We ran r2SCAN molecular dynamics on the recoil ejection of O from the surface of α-cristobalite SiO2(101) with 4.9 Si-H per nm² (kick along the outward normal to the O atom, which has 2 O-Si bonds to the surface and lies 1.34 Å below the highest atom, 1.63 nm² cell at 0 K) (remark: not checked against measurements) and found that its threshold recoil energy is 12.2 eV and its ratio of the threshold recoil energy to the frozen-atom removal energy is 1.28.

When the recoil ejection of F from the surface of initially clean W(110) with 3.5 F atoms added per nm² (kick along the outward normal to the F atom, which has 2 F-W bonds to the surface and is outermost, 0.85 nm² cell at 0 K) is calculated with r2SCAN molecular dynamics (remark: this method missed its lab check on differences between elements' cohesive energies), the threshold recoil energy is 5.32 eV and the ratio of the threshold recoil energy to the frozen-atom removal energy is 1.01.

We ran r2SCAN molecular dynamics on the recoil ejection of Mo from the surface of Mo(110), with half a layer of O in threefold hollows (2×1) (kick along the outward normal to the Mo atom, which has 10 Mo-Mo and 1 Mo-O bonds to the surface and lies 1.20 Å below the highest atom, 1.12 nm² cell at 0 K) (remark: this method missed its lab check on differences between elements' cohesive energies; it probably has to squeeze past another atom) and found that its threshold recoil energy is 9.00 eV and its ratio of the threshold recoil energy to the frozen-atom removal energy is 1.17.

When the recoil ejection of SiH from the surface of H-covered Si(110) with one H adsorbed on each first-layer Si atom (kick along the outward normal to the group SiH as a whole, which has 3 Si-Si bonds to the surface and whose Si lies 1.22 Å below the highest atom, 1.25 nm² cell at 0 K) is calculated with r2SCAN molecular dynamics (remark: this method missed its lab check on differences between elements' cohesive energies), the threshold recoil energy is 10.3 eV and the ratio of the threshold recoil energy to the frozen-atom removal energy is 1.40.

We ran r2SCAN molecular dynamics on the recoil ejection of F from the surface of initially bare TiN(100), then modified (N replaced by 3 F: 5.6 per nm²) (kick along the outward normal to the F atom, which has 1 F-Ti bond to the surface and lies 0.02 Å below the highest atom, 0.71 nm² cell at 0 K) (remark: not checked against measurements; the fragment may still share charge with the slab where its flight was stopped) and found that its threshold recoil energy is 8.16 eV and its ratio of the threshold recoil energy to the frozen-atom removal energy is 1.32.

When the recoil ejection of Cl from the surface of initially bare monoclinic HfO2(-111), then modified (added HCl: 3.1 per nm²) (kick along the outward normal to the Cl atom, which has 1 Cl-Hf bond to the surface and is outermost, 1.31 nm² cell at 0 K) is calculated with r2SCAN molecular dynamics (remark: not checked against measurements; the fragment may still share charge with the slab where its flight was stopped), the threshold recoil energy is 5.95 eV and the ratio of the threshold recoil energy to the frozen-atom removal energy is 1.06.

We ran r2SCAN molecular dynamics on the recoil ejection of Si from the surface of p(2×2) buckled-dimer model of the bare Si0.5Ge0.5(100) surface (kick along the outward normal to the Si atom, which has 3 Si-Ge bonds to the surface and lies 0.88 Å below the highest atom, 1.22 nm² cell at 0 K) (remark: not checked against measurements) and found that its threshold recoil energy is 6.22 eV and its ratio of the threshold recoil energy to the frozen-atom removal energy is 1.05.

When the recoil ejection of N from the surface of bare (100)-oriented NbN surface (kick along the outward normal to the N atom, which has 5 N-Nb bonds to the surface and is outermost, 0.78 nm² cell at 0 K) is calculated with r2SCAN molecular dynamics (remark: not checked against measurements), the threshold recoil energy is 7.72 eV and the ratio of the threshold recoil energy to the frozen-atom removal energy is 1.08.

When the recoil ejection of O from the surface of fluorinated α-Al2O3(0001), with 15.3 bridging F per nm² (kick along the outward normal to the O atom, which has 4 O-Al bonds to the surface and lies 2.07 Å below the highest atom, 1.37 nm² cell at 0 K) is calculated with r2SCAN molecular dynamics (remark: not checked against measurements; it probably has to squeeze past another atom), the threshold recoil energy is 22.6 eV and the ratio of the threshold recoil energy to the frozen-atom removal energy is 2.17.

When the recoil ejection of N from the surface of bare (10-10)-oriented GaN surface (kick 25° from the outward normal at a random open azimuth to the N atom, which has 3 N-Ga bonds to the surface and is outermost, 0.99 nm² cell at 0 K) is calculated with r2SCAN molecular dynamics (remark: not checked against measurements), the threshold recoil energy is 8.41 eV and the ratio of the threshold recoil energy to the frozen-atom removal energy is 1.22.

We ran r2SCAN molecular dynamics on the recoil ejection of O from the surface of fluorinated monoclinic ZrO2(001), with 7.5 bridging F per nm² (kick along the outward normal to the O atom, which has 2 O-Zr bonds to the surface and lies 0.22 Å below the highest atom, 1.07 nm² cell at 0 K) (remark: not checked against measurements) and found that its threshold recoil energy is 10.1 eV and its ratio of the threshold recoil energy to the frozen-atom removal energy is 1.08.

When the recoil ejection of N from the surface of rearranged form of bare β-Si3N4(0001) (kick 50° from the outward normal at a random open azimuth to the N atom, which has 2 N-Si bonds to the surface and is outermost, 1.50 nm² cell at 0 K) is calculated with r2SCAN molecular dynamics (remark: not checked against measurements), the threshold recoil energy is 10.4 eV and the ratio of the threshold recoil energy to the frozen-atom removal energy is 1.39.